Computed values

Tl$_{4}$ZrTe$_{4}$ (C2/m) / r2SCAN / formation energy -0.60 eV per atom
GaAl$_{3}$AsSb$_{3}$ (11$\bar{2}$0) surface (P3m1), 10.7 Å thick film / LDA (remark: doubtful: it includes the strain energy of another functional's geometry) / surface energy 0.59 J/m²